Calculated properties

r2SCAN gives Ba3AuIn3Ge2 [P-62m] a nearest neighbours (In–Ge) of 3.07 Å, a nearest neighbours (Au–In) of 3.09 Å and a nearest neighbours (Ba–Au) of 3.30 Å.